Computed values

According to r2SCAN+rVV10//rev-vdW-DF2, adsorbed Rh(CH$_2$CHCH$_2$)$_3$ on Rh(111) with preadsorbed CH$_2$CHCH$_2$ at 1.9 per nm² (1.57 nm² cell) (remark: the same calculation in rev-vdW-DF2 missed its lab check on clean surfaces; it may split as it lands; the slab's lower magnetic state isn't used; it binds differently on the clean surface) has a weakening of adsorption relative to the clean surface (positive if weaker) of 0.21 eV. According to r2SCAN+rVV10//rev-vdW-DF2, Al(C2H5)3 adsorbed on Al-terminated θ-CuAl2(001) precovered with 2.2 dmap per nm² (1.83 nm² cell, dmap: 1-dimethylamino-2-propoxide) (remark: the same calculation in rev-vdW-DF2 missed its lab check on clean surfaces; the surface itself rearranges; it may split as it lands; the clean surface's cell may differ in width; it binds differently on the clean surface) has a weakening of adsorption relative to the clean surface (positive if weaker) of 0.09 eV. At the r2SCAN+rVV10//rev-vdW-DF2 level, Si$_2$H$_6$ adsorbed on the silicon-terminated (112) face of tetragonal MoSi$_2$ already covered with 19.4 molybdenum atoms per square nanometer (1.24 nm² cell) (remark: the same calculation in rev-vdW-DF2 missed its lab check on clean surfaces; the surface itself rearranges; the layer rearranges into a lower form than its reference; an adsorbed state may be short-lived; it may split as it lands; it binds differently on the clean surface) shows a weakening of adsorption relative to the clean surface (positive if weaker) of -3.19 eV. At the optB88-vdW//rev-vdW-DF2 level, atomic O adsorbed on Ru(0001) precovered with 1.3 chd per nm² (1.59 nm² cell, chd: 1,3-cyclohexadiene) (remark: the same calculation in rev-vdW-DF2 missed its lab check on clean surfaces; the search may have missed a lower arrangement of the layer; the clean surface's cell may differ in width) shows a weakening of adsorption relative to the clean surface (positive if weaker) of 0.01 eV.